DFT results

Q: What does SevenNet-0 (machine-learned potential) give for La3Pd4Cd4 in Immm?
A: The volume is 23.6 Å³ per atom.

Task: estimate the r2SCAN result for Zr3GaN in Cmcm (+2% uniaxial strain along [001]).
Answer: volume 17.3 Å³ per atom